First-principles data

protolytic elimination of HBr from SiBr3I + HI to form SiBr2I2 in the gas phase / transition-state theory with Eckart tunneling on ωB97M-V//ωB97X-D3(BJ) (remark: this method missed its lab check on rates) / log10 of the high-pressure-limit rate constant (cm³ molecule⁻¹ s⁻¹) at 100 °C: -38.5 / log10 of the high-pressure-limit rate constant (cm³ molecule⁻¹ s⁻¹) at 200 °C: -33.1 / log10 of the high-pressure-limit rate constant (cm³ molecule⁻¹ s⁻¹) at 300 °C: -29.6 / log10 of the high-pressure-limit rate constant (cm³ molecule⁻¹ s⁻¹) at 400 °C: -27.1
gas-phase ligand exchange Ti(N(CH3)2)2Cl2 + Si2H6 → TiH(N(CH3)2)Cl2 + CH3N(CH3)SiH2SiH3 / transition-state theory with Eckart tunneling on ωB97M-V//ωB97X-D3(BJ) (remark: not checked against measurements) / log10 of the high-pressure-limit rate constant (cm³ molecule⁻¹ s⁻¹) at 100 °C: -23.7 / log10 of the high-pressure-limit rate constant (cm³ molecule⁻¹ s⁻¹) at 200 °C: -22.0 / log10 of the high-pressure-limit rate constant (cm³ molecule⁻¹ s⁻¹) at 300 °C: -20.9 / log10 of the high-pressure-limit rate constant (cm³ molecule⁻¹ s⁻¹) at 400 °C: -20.1
the gas-phase ligand exchange RhF6 + TiCl4 → RhClF5 + TiCl3F / transition-state theory with Eckart tunneling on r2SCAN-D4//ωB97X-D3(BJ) (remark: not checked against measurements; in ωB97M-V at 300 °C it's limited by collisions, so only an upper bound; overstated, as the saddle lies below the reactants; the pair may be trapped as a complex) / log10 of the high-pressure-limit rate constant (cm³ molecule⁻¹ s⁻¹) at 100 °C: -15.4 / log10 of the high-pressure-limit rate constant (cm³ molecule⁻¹ s⁻¹) at 200 °C: -15.0 / log10 of the high-pressure-limit rate constant (cm³ molecule⁻¹ s⁻¹) at 300 °C: -14.7 / log10 of the high-pressure-limit rate constant (cm³ molecule⁻¹ s⁻¹) at 400 °C: -14.5
protolytic elimination of HBr from BBr(OH)2 + H2O to form B(OH)3 in the gas phase / transition-state theory with Eckart tunneling on r2SCAN-D4//ωB97X-D3(BJ) (remark: the same calculation in ωB97M-V missed its lab check on rates) / log10 of the high-pressure-limit rate constant (cm³ molecule⁻¹ s⁻¹) at 100 °C: -16.7 / log10 of the high-pressure-limit rate constant (cm³ molecule⁻¹ s⁻¹) at 200 °C: -16.0 / log10 of the high-pressure-limit rate constant (cm³ molecule⁻¹ s⁻¹) at 300 °C: -15.4 / log10 of the high-pressure-limit rate constant (cm³ molecule⁻¹ s⁻¹) at 400 °C: -15.0
gas-phase protolysis TaH(NH2)2Cp2 + NH3 → Ta(NH2)3Cp2 + H2 / transition-state theory with Eckart tunneling on r2SCAN-D4//ωB97X-D3(BJ) (remark: the same calculation in ωB97M-V missed its lab check on rates) / log10 of the high-pressure-limit rate constant (cm³ molecule⁻¹ s⁻¹) at 100 °C: -23.9 / log10 of the high-pressure-limit rate constant (cm³ molecule⁻¹ s⁻¹) at 200 °C: -21.8 / log10 of the high-pressure-limit rate constant (cm³ molecule⁻¹ s⁻¹) at 300 °C: -20.3 / log10 of the high-pressure-limit rate constant (cm³ molecule⁻¹ s⁻¹) at 400 °C: -19.2
gas-phase ligand transfer SiH[N(CH3)2]3 + SiH2Cl2 → SiHCl[N(CH3)2]2 + SiH2ClN(CH3)2 / transition-state theory with Eckart tunneling on ωB97M-V//ωB97X-D3(BJ) (remark: not checked against measurements; part of the path wasn't followed, so the barrier may be higher) / log10 of the high-pressure-limit rate constant (cm³ molecule⁻¹ s⁻¹) at 100 °C: -22.1 / log10 of the high-pressure-limit rate constant (cm³ molecule⁻¹ s⁻¹) at 200 °C: -20.8 / log10 of the high-pressure-limit rate constant (cm³ molecule⁻¹ s⁻¹) at 300 °C: -20.0 / log10 of the high-pressure-limit rate constant (cm³ molecule⁻¹ s⁻¹) at 400 °C: -19.4
gas-phase oxidative addition Ir(hfac)(CO)2 + SiH2Cl2 → Ir(SiH2Cl)(hfac)Cl(CO)2, hfac = 1,1,1,5,5,5-hexafluoropentane-2,4-dionate, hfac: hexafluoroacetylacetonate / transition-state theory with Eckart tunneling on ωB97M-V//ωB97X-D3(BJ) (remark: this method missed its lab check on rates; may be far slower at low pressure) / log10 of the high-pressure-limit rate constant (cm³ molecule⁻¹ s⁻¹) at 100 °C: -27.5 / log10 of the high-pressure-limit rate constant (cm³ molecule⁻¹ s⁻¹) at 200 °C: -24.9 / log10 of the high-pressure-limit rate constant (cm³ molecule⁻¹ s⁻¹) at 300 °C: -23.2 / log10 of the high-pressure-limit rate constant (cm³ molecule⁻¹ s⁻¹) at 400 °C: -22.0
protolytic elimination of HI from TiI4 + CH3CH2OH to form Ti(CH3CH2O)I3 in the gas phase / transition-state theory with Eckart tunneling on PBE0-D3(BJ)//ωB97X-D3(BJ) (remark: the same calculation in ωB97M-V missed its lab check on rates) / log10 of the high-pressure-limit rate constant (cm³ molecule⁻¹ s⁻¹) at 100 °C: -15.8 / log10 of the high-pressure-limit rate constant (cm³ molecule⁻¹ s⁻¹) at 200 °C: -15.5 / log10 of the high-pressure-limit rate constant (cm³ molecule⁻¹ s⁻¹) at 300 °C: -15.2 / log10 of the high-pressure-limit rate constant (cm³ molecule⁻¹ s⁻¹) at 400 °C: -15.0
gas-phase oxidative addition MoHCp(CO)2 + CH3OH → MoH2(CH3O)Cp(CO)2 / transition-state theory with Eckart tunneling on PBE0-D3(BJ)//ωB97X-D3(BJ) (remark: the same calculation in ωB97M-V missed its lab check on rates; may be far slower at low pressure) / log10 of the high-pressure-limit rate constant (cm³ molecule⁻¹ s⁻¹) at 100 °C: -16.3 / log10 of the high-pressure-limit rate constant (cm³ molecule⁻¹ s⁻¹) at 200 °C: -16.0 / log10 of the high-pressure-limit rate constant (cm³ molecule⁻¹ s⁻¹) at 300 °C: -15.7 / log10 of the high-pressure-limit rate constant (cm³ molecule⁻¹ s⁻¹) at 400 °C: -15.5
protolytic elimination of CH4 from Si(CH3)4 + HBr to form SiBr(CH3)3 in the gas phase / transition-state theory with Eckart tunneling on PBE0-D3(BJ)//ωB97X-D3(BJ) (remark: the same calculation in ωB97M-V missed its lab check on rates) / log10 of the high-pressure-limit rate constant (cm³ molecule⁻¹ s⁻¹) at 100 °C: -30.7 / log10 of the high-pressure-limit rate constant (cm³ molecule⁻¹ s⁻¹) at 200 °C: -26.9 / log10 of the high-pressure-limit rate constant (cm³ molecule⁻¹ s⁻¹) at 300 °C: -24.4 / log10 of the high-pressure-limit rate constant (cm³ molecule⁻¹ s⁻¹) at 400 °C: -22.6
protolytic elimination of HCl from RhCl3 + PH3 to form Rh(PH2)Cl2 in the gas phase / transition-state theory with Eckart tunneling on PBE0-D3(BJ)//ωB97X-D3(BJ) (remark: the same calculation in ωB97M-V missed its lab check on rates; in ωB97M-V at 300 °C it's limited by collisions, so only an upper bound; a ground state's spin is unsure; needs a change of spin, so may be far slower; overstated, as the saddle lies below the reactants) / log10 of the singlet-channel high-pressure limiting rate coefficient in cm³ molecule⁻¹ s⁻¹ at 100 °C: -9.4 / log10 of the singlet-channel high-pressure limiting rate coefficient in cm³ molecule⁻¹ s⁻¹ at 200 °C: -9.3 / log10 of the singlet-channel high-pressure limiting rate coefficient in cm³ molecule⁻¹ s⁻¹ at 300 °C: -9.3 / log10 of the singlet-channel high-pressure limiting rate coefficient in cm³ molecule⁻¹ s⁻¹ at 400 °C: -9.3
protolytic elimination of HF from RuF5 + CH3CH2OH to form Ru(CH3CH2O)F4 in the gas phase / transition-state theory with Eckart tunneling on PBE0-D3(BJ)//ωB97X-D3(BJ) (remark: the same calculation in ωB97M-V missed its lab check on rates; in ωB97M-V at 300 °C it's limited by collisions, so only an upper bound; overstated, as the saddle lies below the reactants) / log10 of the high-pressure-limit rate constant (cm³ molecule⁻¹ s⁻¹) at 100 °C: -9.4 / log10 of the high-pressure-limit rate constant (cm³ molecule⁻¹ s⁻¹) at 200 °C: -9.4 / log10 of the high-pressure-limit rate constant (cm³ molecule⁻¹ s⁻¹) at 300 °C: -9.4 / log10 of the high-pressure-limit rate constant (cm³ molecule⁻¹ s⁻¹) at 400 °C: -9.3
W(CH2)(CH3)5 + OH abstraction channel of the gas-phase O + W(CH3)6 reaction / transition-state theory with Eckart tunneling on ωB97M-V//ωB97X-D3(BJ) (ωB97X-V for some structures) (remark: not checked against measurements) / log10 of the high-pressure-limit rate constant (cm³ molecule⁻¹ s⁻¹) at 100 °C: -12.1 / log10 of the high-pressure-limit rate constant (cm³ molecule⁻¹ s⁻¹) at 200 °C: -12.0 / log10 of the high-pressure-limit rate constant (cm³ molecule⁻¹ s⁻¹) at 300 °C: -11.9 / log10 of the high-pressure-limit rate constant (cm³ molecule⁻¹ s⁻¹) at 400 °C: -11.8
protolytic elimination of HN(CH3)2 from SiH3N(CH3)2 + CH3CH2OH to form SiH3OCH2CH3 in the gas phase / transition-state theory with Eckart tunneling on r2SCAN-D4//ωB97X-D3(BJ) (remark: the same calculation in ωB97M-V missed its lab check on rates) / log10 of the high-pressure-limit rate constant (cm³ molecule⁻¹ s⁻¹) at 100 °C: -21.0 / log10 of the high-pressure-limit rate constant (cm³ molecule⁻¹ s⁻¹) at 200 °C: -19.9 / log10 of the high-pressure-limit rate constant (cm³ molecule⁻¹ s⁻¹) at 300 °C: -19.1 / log10 of the high-pressure-limit rate constant (cm³ molecule⁻¹ s⁻¹) at 400 °C: -18.5
vapor-phase conversion of WF6 and GeH3 into WF5 and GeH3F by an abstraction mechanism / transition-state theory with Eckart tunneling on CCSD(T)//ωB97X-D3(BJ) (remark: not checked against measurements; strong spin-orbit coupling is left out; its basis overbinds saddles with such heavy atoms, so the barrier is probably too low) / log10 of the high-pressure-limit rate constant (cm³ molecule⁻¹ s⁻¹) at 100 °C: -15.3 / log10 of the high-pressure-limit rate constant (cm³ molecule⁻¹ s⁻¹) at 200 °C: -14.5 / log10 of the high-pressure-limit rate constant (cm³ molecule⁻¹ s⁻¹) at 300 °C: -14.0 / log10 of the high-pressure-limit rate constant (cm³ molecule⁻¹ s⁻¹) at 400 °C: -13.7
the gas-phase silylation YCp3 + SiH4 → Y(SiH3)Cp2 + CpH / transition-state theory with Eckart tunneling on PBE0-D3(BJ)//ωB97X-D3(BJ) (remark: not checked against measurements) / log10 of the high-pressure-limit rate constant (cm³ molecule⁻¹ s⁻¹) at 100 °C: -27.5 / log10 of the high-pressure-limit rate constant (cm³ molecule⁻¹ s⁻¹) at 200 °C: -24.3 / log10 of the high-pressure-limit rate constant (cm³ molecule⁻¹ s⁻¹) at 300 °C: -22.3 / log10 of the high-pressure-limit rate constant (cm³ molecule⁻¹ s⁻¹) at 400 °C: -20.8
vapor-phase conversion of ZrCl4 and GeH3 into ZrCl3 and GeH3Cl by an abstraction mechanism / transition-state theory with Eckart tunneling on PW6B95-D3(BJ)//ωB97X-D3(BJ) (remark: not checked against measurements) / log10 of the high-pressure-limit rate constant (cm³ molecule⁻¹ s⁻¹) at 100 °C: -19.1 / log10 of the high-pressure-limit rate constant (cm³ molecule⁻¹ s⁻¹) at 200 °C: -17.8 / log10 of the high-pressure-limit rate constant (cm³ molecule⁻¹ s⁻¹) at 300 °C: -17.0 / log10 of the high-pressure-limit rate constant (cm³ molecule⁻¹ s⁻¹) at 400 °C: -16.4
gas-phase Al(CH3CH(CH3)O)(CH3)2 + CH3SH → Al(CH3CH(CH3)O)(CH3S)(CH3) + CH4 / transition-state theory with Eckart tunneling on ωB97M-V//ωB97X-D3(BJ) (remark: this method missed its lab check on rates) / log10 of the high-pressure-limit rate constant (cm³ molecule⁻¹ s⁻¹) at 100 °C: -19.8 / log10 of the high-pressure-limit rate constant (cm³ molecule⁻¹ s⁻¹) at 200 °C: -18.9 / log10 of the high-pressure-limit rate constant (cm³ molecule⁻¹ s⁻¹) at 300 °C: -18.3 / log10 of the high-pressure-limit rate constant (cm³ molecule⁻¹ s⁻¹) at 400 °C: -17.8
gas-phase reaction MoCl5 + Si(OH)(NH2)3 → Mo(OSi(NH2)3)Cl4 + HCl, second reactant: a molecular model of a silanol on nitride; surface modeled: silicon nitride / transition-state theory with Eckart tunneling on PBE0-D3(BJ)//ωB97X-D3(BJ) (remark: not checked against measurements; another of the model's groups binds in the highest saddle, which may lie too low; overstated, as the saddle lies below the reactants) / log10 of the high-pressure-limit rate constant (cm³ molecule⁻¹ s⁻¹) at 100 °C: -12.5 / log10 of the high-pressure-limit rate constant (cm³ molecule⁻¹ s⁻¹) at 200 °C: -13.5
gas-phase ligand exchange between SiHCl3 and GeH4 to form SiH2Cl2 and GeH3Cl / transition-state theory with Eckart tunneling on ωB97M-V//ωB97X-D3(BJ) (remark: not checked against measurements) / log10 of the high-pressure-limit rate constant (cm³ molecule⁻¹ s⁻¹) at 100 °C: -41.0 / log10 of the high-pressure-limit rate constant (cm³ molecule⁻¹ s⁻¹) at 200 °C: -35.1 / log10 of the high-pressure-limit rate constant (cm³ molecule⁻¹ s⁻¹) at 300 °C: -31.1 / log10 of the high-pressure-limit rate constant (cm³ molecule⁻¹ s⁻¹) at 400 °C: -28.4
gas-phase silylation reaction RuCl4 + SiHCl3 → Ru(SiCl3)Cl3 + HCl / transition-state theory with Eckart tunneling on PW6B95-D3(BJ)//ωB97X-D3(BJ) (remark: not checked against measurements; a ground state's spin is unsure) / log10 of the high-pressure-limit rate constant (cm³ molecule⁻¹ s⁻¹) at 100 °C: -28.5 / log10 of the high-pressure-limit rate constant (cm³ molecule⁻¹ s⁻¹) at 200 °C: -25.5 / log10 of the high-pressure-limit rate constant (cm³ molecule⁻¹ s⁻¹) at 300 °C: -23.6 / log10 of the high-pressure-limit rate constant (cm³ molecule⁻¹ s⁻¹) at 400 °C: -22.1
gas-phase ligand exchange between MoBr4 and Al(CH3)3 to form Mo(CH3)Br3 and Al(CH3)2Br / transition-state theory with Eckart tunneling on PBE0-D3(BJ)//ωB97X-D3(BJ) (ωB97X-V for some structures) (remark: not checked against measurements; in ωB97M-V at 300 °C it's limited by collisions, so only an upper bound; one step's saddle wasn't found in DFT; overstated, as the saddle lies below the reactants) / log10 of the high-pressure-limit rate constant (cm³ molecule⁻¹ s⁻¹) at 100 °C: -9.6 / log10 of the high-pressure-limit rate constant (cm³ molecule⁻¹ s⁻¹) at 200 °C: -9.5 / log10 of the high-pressure-limit rate constant (cm³ molecule⁻¹ s⁻¹) at 300 °C: -9.5 / log10 of the high-pressure-limit rate constant (cm³ molecule⁻¹ s⁻¹) at 400 °C: -9.8
the gas-phase abstraction Ru(CH2CHCHCH2)(PhEt) + O → Ru(cyclo[C(CH2CH2)CHCHCHCHCH])(CH2CHCHCH2) + OH, PhEt: ethylbenzene / transition-state theory with Eckart tunneling on PW6B95-D3(BJ)//ωB97X-D3(BJ) (ωB97X-V for some structures) (remark: not checked against measurements; in ωB97M-V at 300 °C it's limited by collisions, so only an upper bound; overstated, as the saddle lies below the reactants; the pair may be trapped as a complex) / log10 of the high-pressure-limit rate constant (cm³ molecule⁻¹ s⁻¹) at 100 °C: -9.2 / log10 of the high-pressure-limit rate constant (cm³ molecule⁻¹ s⁻¹) at 200 °C: -9.2 / log10 of the high-pressure-limit rate constant (cm³ molecule⁻¹ s⁻¹) at 300 °C: -9.2 / log10 of the high-pressure-limit rate constant (cm³ molecule⁻¹ s⁻¹) at 400 °C: -9.1
gas-phase ligand exchange Rh(EtCp)(chd) + AlH3 → RhH(chd) + AlH2(EtCp), chd: 1,3-cyclohexadiene / transition-state theory with Eckart tunneling on PW6B95-D3(BJ)//ωB97X-D3(BJ) (remark: not checked against measurements; in ωB97M-V at 300 °C it's limited by the products' separation, so only an upper bound) / log10 of the high-pressure-limit rate constant (cm³ molecule⁻¹ s⁻¹) at 100 °C: -26.8 / log10 of the high-pressure-limit rate constant (cm³ molecule⁻¹ s⁻¹) at 200 °C: -22.4 / log10 of the high-pressure-limit rate constant (cm³ molecule⁻¹ s⁻¹) at 300 °C: -19.6 / log10 of the high-pressure-limit rate constant (cm³ molecule⁻¹ s⁻¹) at 400 °C: -17.5
the gas-phase reaction Ru(C2H5)Cp(CO)2 + cyclo[OSiH2OSiH2OSiH2OSiH2] → Ru(OSiH2OSiH2OSiH2OSiH2CH2CH3)Cp(CO)2, second reactant: a molecular model of a siloxane ring of four Si; surface modeled: silica / transition-state theory with Eckart tunneling on r2SCAN-D4//ωB97X-D3(BJ) (remark: not checked against measurements) / log10 of the high-pressure-limit rate constant (cm³ molecule⁻¹ s⁻¹) at 100 °C: -49.8 / log10 of the high-pressure-limit rate constant (cm³ molecule⁻¹ s⁻¹) at 200 °C: -42.9 / log10 of the high-pressure-limit rate constant (cm³ molecule⁻¹ s⁻¹) at 300 °C: -38.3 / log10 of the high-pressure-limit rate constant (cm³ molecule⁻¹ s⁻¹) at 400 °C: -35.0
gas-phase reaction Al(CH3CH(CH3)O)(CH3)2 + SiF(OSiH3)3 → Al(CH3CH(CH3)O)(CH3)F + Si(CH3)(OSiH3)3, second reactant: a molecular model of a fluoride; surface modeled: silica / transition-state theory with Eckart tunneling on r2SCAN-D4//ωB97X-D3(BJ) (remark: not checked against measurements; a lower saddle may exist) / log10 of the high-pressure-limit rate constant (cm³ molecule⁻¹ s⁻¹) at 100 °C: -24.7 / log10 of the high-pressure-limit rate constant (cm³ molecule⁻¹ s⁻¹) at 200 °C: -23.3 / log10 of the high-pressure-limit rate constant (cm³ molecule⁻¹ s⁻¹) at 300 °C: -22.4 / log10 of the high-pressure-limit rate constant (cm³ molecule⁻¹ s⁻¹) at 400 °C: -21.6
protolytic elimination of HCl from SiH2ClF + HF to form SiH2F2 in the gas phase / transition-state theory with Eckart tunneling on CCSD(T)//ωB97X-D3(BJ) (remark: the same calculation in ωB97M-V missed its lab check on rates) / log10 of the high-pressure-limit rate constant (cm³ molecule⁻¹ s⁻¹) at 100 °C: -27.5 / log10 of the high-pressure-limit rate constant (cm³ molecule⁻¹ s⁻¹) at 200 °C: -24.4 / log10 of the high-pressure-limit rate constant (cm³ molecule⁻¹ s⁻¹) at 300 °C: -22.4 / log10 of the high-pressure-limit rate constant (cm³ molecule⁻¹ s⁻¹) at 400 °C: -20.9
the gas-phase abstraction Cu(P(CH3)3)(acac) + H → Cu(CH3C(O)CHC(CH2)O)(P(CH3)3) + H2, acac: acetylacetonate / transition-state theory with Eckart tunneling on r2SCAN-D4//ωB97X-D3(BJ) (remark: not checked against measurements) / log10 of the high-pressure-limit rate constant (cm³ molecule⁻¹ s⁻¹) at 100 °C: -10.9 / log10 of the high-pressure-limit rate constant (cm³ molecule⁻¹ s⁻¹) at 200 °C: -10.8 / log10 of the high-pressure-limit rate constant (cm³ molecule⁻¹ s⁻¹) at 300 °C: -10.7 / log10 of the high-pressure-limit rate constant (cm³ molecule⁻¹ s⁻¹) at 400 °C: -10.7
gas-phase ligand exchange between SnH2Cl2 and AlH3 to form SnH3Cl and AlH2Cl / transition-state theory with Eckart tunneling on ωB97M-V//ωB97X-D3(BJ) (remark: not checked against measurements; part of the path wasn't followed, so the barrier may be higher; overstated, as the saddle lies below the reactants) / log10 of the high-pressure-limit rate constant (cm³ molecule⁻¹ s⁻¹) at 100 °C: -9.4 / log10 of the high-pressure-limit rate constant (cm³ molecule⁻¹ s⁻¹) at 200 °C: -9.4 / log10 of the high-pressure-limit rate constant (cm³ molecule⁻¹ s⁻¹) at 300 °C: -9.6 / log10 of the high-pressure-limit rate constant (cm³ molecule⁻¹ s⁻¹) at 400 °C: -10.0
protolytic elimination of HCl from Ta(CH3O)(CH3)3Cl + CH3OH to form Ta(CH3O)2(CH3)3 in the gas phase / transition-state theory with Eckart tunneling on PBE0-D3(BJ)//ωB97X-D3(BJ) (remark: the same calculation in ωB97M-V missed its lab check on rates) / log10 of the high-pressure-limit rate constant (cm³ molecule⁻¹ s⁻¹) at 100 °C: -16.7 / log10 of the high-pressure-limit rate constant (cm³ molecule⁻¹ s⁻¹) at 200 °C: -16.3 / log10 of the high-pressure-limit rate constant (cm³ molecule⁻¹ s⁻¹) at 300 °C: -15.9 / log10 of the high-pressure-limit rate constant (cm³ molecule⁻¹ s⁻¹) at 400 °C: -15.6
the gas-phase abstraction Ta(N(CH3)2)5 + H → Ta(CH3NCH2)(N(CH3)2)4 + H2 / transition-state theory with Eckart tunneling on ωB97M-V//ωB97X-D3(BJ) (remark: not checked against measurements) / log10 of the high-pressure-limit rate constant (cm³ molecule⁻¹ s⁻¹) at 100 °C: -12.2 / log10 of the high-pressure-limit rate constant (cm³ molecule⁻¹ s⁻¹) at 200 °C: -11.8 / log10 of the high-pressure-limit rate constant (cm³ molecule⁻¹ s⁻¹) at 300 °C: -11.6 / log10 of the high-pressure-limit rate constant (cm³ molecule⁻¹ s⁻¹) at 400 °C: -11.4
insertion VOCl3(g) + SiF2(g) → VO(SiClF2)Cl2(g) / transition-state theory with Eckart tunneling on PW6B95-D3(BJ)//ωB97X-D3(BJ) (remark: the same calculation in ωB97M-V missed its lab check on rates; may be far slower at low pressure) / log10 of the high-pressure-limit rate constant (cm³ molecule⁻¹ s⁻¹) at 100 °C: -14.9 / log10 of the high-pressure-limit rate constant (cm³ molecule⁻¹ s⁻¹) at 200 °C: -14.7 / log10 of the high-pressure-limit rate constant (cm³ molecule⁻¹ s⁻¹) at 300 °C: -14.6 / log10 of the high-pressure-limit rate constant (cm³ molecule⁻¹ s⁻¹) at 400 °C: -14.5